{"formula": "amorphous oxide with a metal composition of In:Ga:Zn = 2:3:1", "case": "Ga atom (neighbours O at 1.85, 1.92, 1.94 and 2.00 Å; H at 1.70 Å; nearest metal Ga at 2.90 Å; 1.7 Å from the defect) at interstitial H (charge -1; as H on metal; nearest metals Ga at 1.7 Å, Zn at 1.8 Å, Ga at 2.7 Å, Ga at 3.1 Å and In at 3.2 Å)", "xc": "LAK on r2SCAN geometries", "remark": "such values missed their lab check; a learned potential made the glass; usually not the lowest form at this charge", "C_Q (e²qQ/h) of ⁷¹Ga [MHz]": 10.6, "quadrupole asymmetry parameter η": 0.57}
{"formula": "amorphous indium gallium oxide with an atomic In:Ga ratio of 1:5", "case": "Ga atom (bonded to 5 O; 3.53 Å from the defect) at interstitial H (charge -1; as H on metal; nearest metals Ga at 1.9 Å, In at 1.9 Å, Ga at 3.0 Å, Ga at 3.2 Å and Ga at 3.5 Å)", "xc": "r²SCAN", "remark": "such values missed their lab check; a learned potential made the glass; usually not the lowest form at this charge; the sign means little, as η is near 1", "C_Q (e²qQ/h) of ⁷¹Ga [MHz]": 13.6, "quadrupole asymmetry parameter η": 0.99}
{"formula": "amorphous indium gallium oxide with an atomic In:Ga ratio of 2:1", "case": "Ga atom (bonded to 4 O; 3.95 Å from the defect) at an O vacancy (charge +2; the missing O was bonded to 2 In and 2 Ga; nearest metals In at 2.1 Å, Ga at 2.2 Å, In at 2.2 Å, Ga at 2.5 Å and Ga at 3.7 Å)", "xc": "r²SCAN", "remark": "such values missed their lab check; a learned potential made the glass", "C_Q (e²qQ/h) of ⁷¹Ga [MHz]": 23.4, "quadrupole asymmetry parameter η": 0.55}
{"formula": "amorphous Ga2O3", "case": "Ga atom (bonded to 4 O; 3.06 Å from the defect) at an O vacancy holding two H (charge +2; as one H on metal and a hydroxyl; the missing O was bonded to 3 Ga; nearest metals Ga at 1.8 Å, Ga at 1.9 Å, Ga at 2.3 Å, Ga at 3.0 Å and Ga at 3.7 Å)", "xc": "HSE06 on r2SCAN geometries", "remark": "such values missed their lab check; a learned potential made the glass", "C_Q (e²qQ/h) of ⁷¹Ga [MHz]": -16.8}
{"formula": "amorphous gallium zinc oxide with an atomic Ga:Zn ratio of 5:1", "case": "Ga atom (bonded to 4 O; to 5 O without the defect; 2.43 Å from the defect) at an O vacancy (charge +2; the missing O was bonded to 3 Ga; nearest metals Ga at 1.7 Å, Ga at 2.4 Å, Ga at 2.7 Å, Ga at 2.9 Å and Ga at 3.2 Å)", "xc": "r²SCAN", "remark": "such values missed their lab check; a learned potential made the glass", "C_Q (e²qQ/h) of ⁷¹Ga [MHz]": 21.5, "quadrupole asymmetry parameter η": 0.40}
{"formula": "amorphous In-Ga-Zn oxide (In:Ga:Zn = 1:4:1)", "case": "Ga atom (bonded to 4 O at 1.82 to 1.85 Å), defect-free, quenched sample 6", "xc": "r²SCAN", "remark": "such values missed their lab check; a learned potential made the glass; the sign means little, as η is near 1", "C_Q (e²qQ/h) of ⁷¹Ga [MHz]": -9.0, "quadrupole asymmetry parameter η": 0.98}
{"formula": "amorphous oxide with a metal composition of In:Ga:Zn = 1:2:1", "case": "Ga atom (bonded to 4 O; to 5 O without the defect; 2.29 Å from the defect) at an O vacancy (charge +2; the missing O was bonded to 1 In, 2 Ga and 1 Zn; nearest metals In at 2.2 Å, Ga at 2.3 Å, Ga at 2.3 Å, Zn at 2.4 Å and Ga at 3.2 Å)", "xc": "r²SCAN", "remark": "such values missed their lab check; a learned potential made the glass; includes a lasting rearrangement of the glass", "C_Q (e²qQ/h) of ⁷¹Ga [MHz]": 17.6, "quadrupole asymmetry parameter η": 0.74}
{"formula": "amorphous indium gallium oxide with an atomic In:Ga ratio of 1:2", "case": "Ga atom (bonded to 6 O; to 5 O without the defect; 3.86 Å from the defect) at an O vacancy holding one H (charge -1; as H on metal; the missing O was bonded to 1 In and 3 Ga; nearest metals Ga at 1.7 Å, Ga at 1.9 Å, Ga at 2.2 Å, In at 2.5 Å and Ga at 3.4 Å)", "xc": "HSE06 on r2SCAN geometries", "remark": "such values missed their lab check; a learned potential made the glass; it may ionize in a larger cell; metals trap two of the electrons, and in HSE06 such forms are almost never as stable as charge +1", "C_Q (e²qQ/h) of ⁷¹Ga [MHz]": 14.5}
{"formula": "amorphous Ga-Zn oxide (Ga:Zn = 1:2)", "case": "Ga atom (bonded to 4 O; 3.16 Å from the defect) at an O vacancy (charge +2; the missing O was bonded to 1 Ga and 3 Zn; nearest metals Zn at 2.5 Å, Zn at 2.7 Å, Zn at 2.8 Å, Zn at 2.9 Å and Ga at 3.0 Å)", "xc": "r²SCAN", "remark": "such values missed their lab check; a learned potential made the glass; includes a lasting rearrangement of the glass", "C_Q (e²qQ/h) of ⁷¹Ga [MHz]": -8.7, "quadrupole asymmetry parameter η": 0.48}
{"formula": "amorphous In-Ga-Zn oxide (In:Ga:Zn = 2:1:3)", "case": "Ga atom (bonded to 5 O at 1.88 to 2.11 Å), defect-free, quenched sample 3", "xc": "r²SCAN", "remark": "such values missed their lab check; a learned potential made the glass", "C_Q (e²qQ/h) of ⁷¹Ga [MHz]": -5.7, "quadrupole asymmetry parameter η": 0.89}
{"formula": "amorphous gallium zinc oxide with an atomic Ga:Zn ratio of 1:5", "case": "Ga atom (bonded to 4 O; 3.96 Å from the defect) at interstitial H (charge -1; as a hydroxyl; nearest metals Zn at 2.5 Å, Zn at 2.5 Å, Zn at 3.3 Å, Zn at 3.4 Å and Zn at 3.6 Å)", "xc": "HSE06 on r2SCAN geometries", "remark": "such values missed their lab check; a learned potential made the glass; it may ionize in a larger cell; metals trap two of the electrons, and in HSE06 such forms are almost never as stable as charge +1", "C_Q (e²qQ/h) of ⁷¹Ga [MHz]": 13.6}
{"formula": "amorphous gallium zinc oxide with an atomic Ga:Zn ratio of 1:1", "case": "Ga atom (bonded to 4 O; 3.83 Å from the defect) at an O vacancy with one H 2.2 Å away (charge -1; as H on metal; the missing O was bonded to 2 Ga and 2 Zn; the metals nearest to the vacant site are Ga at 1.4 Å, Ga at 1.6 Å, Zn at 2.1 Å, Zn at 2.6 Å and Zn at 2.7 Å)", "xc": "r²SCAN", "remark": "such values missed their lab check; a learned potential made the glass; metals trap two of the electrons", "C_Q (e²qQ/h) of ⁷¹Ga [MHz]": 23.7, "quadrupole asymmetry parameter η": 0.78}
{"formula": "amorphous oxide with a metal composition of In:Ga:Zn = 3:1:1", "case": "Ga atom (bonded to 4 O; 3.26 Å from the defect) at an O vacancy holding one H (charge -1; as H on metal; the missing O was bonded to 2 In and 2 Zn; nearest metals Zn at 1.7 Å, Zn at 1.9 Å, In at 2.4 Å, Zn at 2.5 Å and Ga at 3.2 Å)", "xc": "LAK on r2SCAN geometries", "remark": "such values missed their lab check; a learned potential made the glass; it may ionize in a larger cell; metals trap two of the electrons, and in HSE06 such forms are almost never as stable as charge +1; includes a lasting rearrangement of the glass", "C_Q (e²qQ/h) of ⁷¹Ga [MHz]": 23.4}
{"formula": "amorphous gallium zinc oxide with an atomic Ga:Zn ratio of 2:1", "case": "Ga atom (neighbours O at 1.84, 1.87 and 1.87 Å; H at 1.56 Å; nearest metal Zn at 3.08 Å; 1.56 Å from the defect) at an O vacancy holding one H (charge +1; as H on metal; the missing O was bonded to 2 Ga and 1 Zn; nearest metals Ga at 1.8 Å, Zn at 2.1 Å, Ga at 2.7 Å, Ga at 3.6 Å and Ga at 3.6 Å)", "xc": "r²SCAN", "remark": "such values missed their lab check; a learned potential made the glass", "C_Q (e²qQ/h) of ⁷¹Ga [MHz]": -19.6, "quadrupole asymmetry parameter η": 0.26}
{"formula": "amorphous In-Ga-Zn oxide (In:Ga:Zn = 5:1:6)", "case": "Ga atom (bonded to 4 O at 1.82 to 1.89 Å), defect-free, quenched sample 7", "xc": "r²SCAN", "remark": "such values missed their lab check; a learned potential made the glass; the sign means little, as η is near 1", "C_Q (e²qQ/h) of ⁷¹Ga [MHz]": -13.9, "quadrupole asymmetry parameter η": 0.99}
{"formula": "amorphous indium gallium oxide with an atomic In:Ga ratio of 3:1", "case": "Ga atom (bonded to 4 O at 1.82 to 1.94 Å), melt-quench model no. 8, without defects", "xc": "HSE06 on r2SCAN geometries", "remark": "such values missed their lab check; a learned potential made the glass", "C_Q (e²qQ/h) of ⁷¹Ga [MHz]": 18.4}